crystal  theory  calculated band gap [eV]
alpha-B$_{2}$FeO$_{4}$  r²SCAN  1.19